Computed values

compound & space group & system & theory & remark & result \\
\hline
LuCsC2O6 & C2/c & at 5 GPa & PBE+D3(BJ) & doubtful & hole mass (harmonic mean over directions) 3.126 m_e \\
SnSSe & - & 2D sheet, uniaxially strained by -1.2% along a shortest lattice vector & DFT-PBEsol & - & hole mass (harmonic mean over directions) 0.333 m_e; energy relative to the unstrained cell 1.250 meV/atom; uniaxial stress, positive in tension -0.817 N/m \\
MoWSe2Te2 & P-6m2 & - & PBE+D3(BJ) & - & hole mass (harmonic mean over directions) 0.771 m_e; shear modulus (Hill average) 42.87 GPa; Young's modulus (Hill average) 101.5 GPa; elastic constant C11 168.4 GPa; elastic constant C12 33.14 GPa \\
AlYO3 & Imma & -2.25% strain applied along the [100] axis & DFT-PBEsol & doubtful & hole mass (harmonic mean over directions) 0.942 m_e \\
rock-salt BaSe & - & at 1 GPa & DFT (r2SCAN) & - & hole mass (harmonic mean over directions) 0.497 m_e \\
MgHg3Ge2Se8 & C2 & +1.6% biaxial strain in the (001) plane & DFT (r2SCAN) & - & hole mass (harmonic mean over directions) 0.304 m_e \\
LaKSiS4 & P21/m & +2.4% (001) biaxial strain & vdW-DF-C09 & doubtful & hole mass (harmonic mean over directions) 0.691 m_e \\
B3N2P & Cm & +2.4% strain applied along the [010] axis & DFT-PBE & - & hole mass (harmonic mean over directions) 0.560 m_e \\
Bi2PbSe4 & - & 2D sheet, in-plane uniaxial ε = +3%, ⊥ shortest lattice translation, other dimensions kept constant & SCAN & - & hole mass (harmonic mean over directions) 0.773 m_e; energy relative to the unstrained cell 5.136 meV/atom; uniaxial stress, positive in tension 2.556 N/m \\
Al4GaInSb6 & P3m1 & - & DFT-PBEsol & doubtful: the gap is so narrow that the bands may be inverted & hole mass (harmonic mean over directions) 0.128 m_e \\
AlGaZnO4 & R3m & under +1.12% shear between [11-20] and [1-100] & DFT (LDA) & doubtful & hole mass (harmonic mean over directions) 1.283 m_e \\
AlScLa2O6 & I4/m & +1% strain applied along the [100] axis & DFT-PBEsol & - & hole mass (harmonic mean over directions) 0.962 m_e; energy relative to the unstrained cell 0.803 meV/atom; uniaxial stress, positive in tension 2.366 GPa \\